compound	space group	theory	result
AlNi$_{4}$ZnZr$_{2}$	No. 164	r2SCAN	interband part of Im ε(ω) at a photon energy of 0.5 eV 63; interband part of Im ε(ω) at a photon energy of 0.75 eV 39; interband part of Im ε(ω) at a photon energy of 1 eV 23; interband part of Im ε(ω) at a photon energy of 1.25 eV 20; interband part of Im ε(ω) at a photon energy of 1.5 eV 20; interband part of Im ε(ω) at a photon energy of 2 eV 14
ZrTaMo	Imma	r2SCAN	interband part of Im ε(ω) at a photon energy of 0.5 eV 71; interband part of Im ε(ω) at a photon energy of 0.75 eV 52; interband part of Im ε(ω) at a photon energy of 1 eV 40; interband part of Im ε(ω) at a photon energy of 1.25 eV 36; interband part of Im ε(ω) at a photon energy of 1.5 eV 32; interband part of Im ε(ω) at a photon energy of 2 eV 35
CaCu5-type Fe$_{5}$Gd	-	r2SCAN	interband part of Im ε(ω) at a photon energy of 3 eV 15; interband part of Im ε(ω) at a photon energy of 5 eV 8.0
B$_{2}$CNNi$_{2}$Y$_{2}$	No. 99	r2SCAN	interband part of Im ε(ω) at a photon energy of 0.5 eV 27; interband part of Im ε(ω) at a photon energy of 0.75 eV 17; interband part of Im ε(ω) at a photon energy of 1 eV 15; interband part of Im ε(ω) at a photon energy of 1.25 eV 19; interband part of Im ε(ω) at a photon energy of 1.5 eV 16; interband part of Im ε(ω) at a photon energy of 2 eV 12